Computed values

Within PET-OMAD-S (machine-learned potential), Sc4Sb4SeS3 (space group I4mm) is found to have an atomic volume of 21.4 A^3/atom. HfTa5Ir10 (space group P2/m, monoclinic) was studied in SevenNet-0 (machine-learned potential), where its atomic volume equals 15.9 A^3/atom. FeCo5Pd (space group R3m, rhombohedral) was studied in DFT (PBEsol), where its atomic volume equals 11.3 A^3/atom. Sc2W2C3 (space group C2/m) was studied in DFT (PBEsol), where its atomic volume equals 12.6 A^3/atom. Pb2Sn2SeTe3 (space group R-3m, rhombohedral) was studied in DFT (PBEsol), where its atomic volume equals 30.9 A^3/atom. PbSn3Se4 (space group Cmmm, orthorhombic) was studied in SG4, where its atomic volume equals 26.5 A^3/atom. Within r2SCAN meta-GGA, MgCd2 (space group Fmmm, orthorhombic) is found to have an atomic volume of 21.1 A^3/atom. Within PET-MAD-S 1.6 (machine-learned potential), Mg2SSe (space group I-42d) is found to have an atomic volume of 24.5 A^3/atom. TaAu5 (space group P-62m, hexagonal) was studied in DFT (PBEsol), where its atomic volume equals 16.9 A^3/atom. Sr3CaRh2Ag2N2 (space group Fmmm, orthorhombic) was studied in r2SCAN meta-GGA, where its atomic volume equals 21.5 A^3/atom. Within r2SCAN meta-GGA, Zr6GeSb2 (space group P-62m, hexagonal) is found to have an atomic volume of 21.9 A^3/atom. Within DFT (PBEsol), SrRh3Zn2 (space group P6/mmm, hexagonal) is found to have an atomic volume of 17.0 A^3/atom. Within r2SCAN meta-GGA, Hf8B3C5 (space group I4/mmm, tetragonal) is found to have an atomic volume of 13.0 A^3/atom. Within DFT (PBEsol), ScNbO4 (space group Pnc2, orthorhombic) is found to have an atomic volume of 11.6 A^3/atom. Within r2SCAN meta-GGA, Rb2OsO4 (space group I-42m) is found to have an atomic volume of 24.8 A^3/atom. Nb5Fe (space group C2/m, monoclinic) was studied in HSE06 hybrid DFT, where its atomic volume equals 17.1 A^3/atom. Within rVV10, SrThBr6 (space group Pmma, orthorhombic) is found to have an atomic volume of 30.4 A^3/atom. Li4TaNbV2S8 (space group Imm2, orthorhombic) was studied in DFT (PBEsol) (remark: doubtful: it relaxed to a cell whose proportions differ from the given one's by over 8%), where its atomic volume equals 14.7 A^3/atom. Within PET-OMat-S (machine-learned potential), Nb2TaMo3W3 (space group Cm, monoclinic) is found to have an atomic volume of 16.6 A^3/atom. Within EAM (force field), Co5Ni4Cu2Ag (space group Cm, monoclinic) is found to have an atomic volume of 11.8 A^3/atom. Ti2CuNiAl10 (space group Pm) was studied in SevenNet-0 (machine-learned potential), where its atomic volume equals 15.7 A^3/atom. Co8CuIrAl10 (space group P2/m, monoclinic) was studied in SevenNet-l3i5 (machine-learned potential), where its atomic volume equals 12.0 A^3/atom. AgCu3Al3 (space group R3m, rhombohedral) was studied in EAM (force field), where its atomic volume equals 14.9 A^3/atom. Within r2SCAN meta-GGA, Zr3Mo2 (space group I4/mmm, tetragonal) is found to have an atomic volume of 19.7 A^3/atom.